{"formula": "amorphous Si3N4 with 4.3 NH2 and 4.3 NH per nm²", "case": "reaction N-H* + Mo(MeCp)(CO)2(NO) → N-Mo(CO)2(NO)* + MeCpH (Mo(MeCp)(CO)2(NO) = dicarbonyl(methylcyclopentadienyl)(nitrosyl)molybdenum) at a full inhibitor layer of acetylacetone (enol) (bound by Hacac + NH2* → C5H7O2* + NH3; 3.4 per nm²), less one molecule per cell,, 1.16 nm² cell, gas at 10 Pa", "xc": "transition-state theory on optB88-vdW//r2SCAN+rVV10", "remark": "not checked against measurements; an unconfirmed saddle; its edge-sharing tetrahedra may be unusually reactive; one patch of a glass that a learned potential made; the slab has a lower form; with estimated vibrations", "log10 of the rate constant of the reaction from the adsorbed state in s⁻¹ (250 °C)": -11.3}
{"formula": "a-SiO₂ with a surface OH coverage of 4.1 per nm²", "case": "reaction MoOF4 → MoOF3* + F* (opening one of the surface's Si-O bonds), 1.45 nm² cell, gas at 10 Pa", "xc": "transition-state theory on optB88-vdW//r2SCAN+rVV10", "remark": "r2SCAN+rVV10 missed its lab check on sticking probabilities; one patch of a glass that a learned potential made; the slab has a lower form; with estimated vibrations", "log10 of the rate constant of the reaction from the adsorbed state in s⁻¹ (250 °C)": 5.9}
{"formula": "a-HfO₂ with a surface OH coverage of 6.7 per nm²", "case": "reaction O-H* + Hf(MeCp)2Me(OMe) → O-Hf(MeCp)2Me* + MeOH (Hf(MeCp)2Me(OMe) = methoxo(methyl)bis(methylcyclopentadienyl)hafnium) at a full inhibitor layer of trimethoxy(propyl)silane (bound by Si(nPr)(OMe)3 + H* → SiC5H13O2* + CH4O; 2.5 per nm²), 1.19 nm² cell, gas at 10 Pa", "xc": "transition-state theory on rev-vdW-DF2//r2SCAN+rVV10", "remark": "not checked against measurements; a structure isn't fully relaxed; from a constrained structure, not a true saddle; one patch of a glass that a learned potential made; with estimated vibrations", "log10 of the rate constant of the reaction from the adsorbed state in s⁻¹ (250 °C)": -36.3}
{"formula": "amorphous Al2O3 with 7.2 OH per nm²", "case": "reaction [C6H5N]H* + AlMe2(OiPr) → [C6H5N]AlMe(OiPr)* + CH4 (AlMe2(OiPr) = isopropoxodimethylaluminium) at a full inhibitor layer of aniline (bound by aniline + OH* → C6H6N* + H2O; 4.5 per nm²), less one molecule per cell,, 1.11 nm² cell, gas at 10 Pa", "xc": "transition-state theory on ωB97M-V//r2SCAN+rVV10", "remark": "not checked against measurements; one patch of a glass that a learned potential made; the slab has a lower form; with estimated vibrations", "log10 of the rate constant of the reaction from the adsorbed state in s⁻¹ (250 °C)": 1.7}
{"formula": "clean ruthenium (0001) surface", "case": "reaction Hf(NMe2)4 → Hf(NMe2)3* + NMe2* (Hf(NMe2)4 = tetrakis(dimethylamido)hafnium) at a full inhibitor layer of butanethiol (bound by BuSH → C4H9S* + ½ H2; 5.7 per nm²), less one molecule per cell,, 1.57 nm² cell, gas at 10 Pa", "xc": "transition-state theory on optB88-vdW//r2SCAN+rVV10", "remark": "not checked against measurements; from a constrained structure, not a true saddle; with estimated vibrations", "log10 of the rate constant of the reaction from the adsorbed state in s⁻¹ (250 °C)": -39.2}